Computed values

Ge2SnS4 (C2/m)
functional: DFT (LDA)
remark: doubtful: it includes the strain energy of another functional's geometry
formation energy: -0.39 eV/atom

rubidium beryllium phosphide RbBeP (P-6m2)
functional: PET-OMAD-S (machine-learned potential)
formation energy: -0.38 eV/atom

CaAg2S4 (I41/a)
functional: DFT-PBEsol
formation energy: -0.54 eV/atom

MgScB4 (Pmma), 2 + 2 superlattice
functional: DFT (r2SCAN)
formation energy: -0.56 eV/atom

Pd2AgZn (P4/mmm)
functional: RPA@r²SCAN
formation energy: -0.40 eV/atom

Y2GeSi2 (Immm)
functional: PET-MAD-S 1.6 (machine-learned potential)
formation energy: -0.75 eV/atom

Hf4RuCo (I422)
functional: hybrid DFT (HSE06)
formation energy: -0.27 eV/atom

Ba-Co-Sn compound BaCo2Sn2 (I4/mmm)
functional: r²SCAN+rVV10
formation energy: -0.13 eV/atom